First-principles data

formula & symmetry & theory & result \\
\hline
hexagonal Hf-Nb-Ga compound Hf$_3$Nb$_2$Ga$_3$ & #193 & DFT (r2SCAN) & electrons per atom (filled shells, Ga 4p) 2.4; band centre from the Fermi level (filled shells, Ga 4p) -2.26 eV \\
BaSr2Ga & Cmcm & DFT (r2SCAN) & electrons per atom (filled shells, Ba 5p) 6.0; band centre from the Fermi level (filled shells, Ba 5p) -14.53 eV; electrons per atom (filled shells, Ga 4s) 1.7; band centre from the Fermi level (filled shells, Ga 4s) -5.41 eV; electrons per atom (filled shells, Ga 4p) 3.7; band centre from the Fermi level (filled shells, Ga 4p) -0.71 eV \\
monoclinic Sr-In-Ga compound Sr$_2$InGa & #11 & DFT (r2SCAN) & electrons per atom (filled shells, In 5s) 1.4; band centre from the Fermi level (filled shells, In 5s) -5.26 eV; electrons per atom (filled shells, In 5p) 2.8; band centre from the Fermi level (filled shells, In 5p) -1.44 eV; electrons per atom (filled shells, Ga 4s) 1.5; band centre from the Fermi level (filled shells, Ga 4s) -5.76 eV \\
orthorhombic europium gadolinium copper sulfide (EuGdCuS$_3$) & #63 & DFT (r2SCAN) & electrons per atom (filled shells, Eu 5d) 1.4; electrons per atom (filled shells, Eu 4f) 6.9; band centre from the valence band top (filled shells, Eu 4f) -0.06 eV; electrons per atom (filled shells, Gd 5d) 1.9; electrons per atom (filled shells, Gd 4f) 7.1; band centre from the valence band top (filled shells, Gd 4f) -5.80 eV \\
trigonal cesium potassium ruthenium oxide (Cs$_3$KRu$_2$O$_8$) & #164 & DFT (r2SCAN) & electrons per atom (filled shells, Cs 5p) 5.9; band centre from the valence band top (filled shells, Cs 5p) -8.12 eV; electrons per atom (filled shells, K 3p) 5.9; band centre from the valence band top (filled shells, K 3p) -13.15 eV; electrons per atom (filled shells, Ru 4d) 5.4; band centre from the valence band top (filled shells, Ru 4d) -5.66 eV \\
rhombohedral europium iridium germanide (EuIr$_3$Ge$_7$) & #167 & DFT (r2SCAN) & electrons per atom (filled shells, Eu 5d) 2.0; band centre from the Fermi level (filled shells, Eu 5d) -4.20 eV; electrons per atom (filled shells, Eu 4f) 6.7; band centre from the Fermi level (filled shells, Eu 4f) -0.51 eV; electrons per atom (filled shells, Ir 5d) 8.0; band centre from the Fermi level (filled shells, Ir 5d) -3.25 eV \\
Sr8Ag2P & C2/m & r2SCAN+rVV10 & electrons per atom (filled shells, Ag 4d) 9.9; band centre from the Fermi level (filled shells, Ag 4d) -5.08 eV; electrons per atom (filled shells, P 3p) 5.0; band centre from the Fermi level (filled shells, P 3p) -2.38 eV \\
monoclinic Cs$_2$Mg(SCN)$_4$·2H$_2$O & #15 & r2SCAN+rVV10 & electrons per atom (filled shells, Cs 5p) 6.0; band centre from the valence band top (filled shells, Cs 5p) -7.10 eV; electrons per atom (filled shells, C 2p) 2.1; band centre from the valence band top (filled shells, C 2p) -3.96 eV; electrons per atom (filled shells, O 2p) 5.1; band centre from the valence band top (filled shells, O 2p) -5.40 eV \\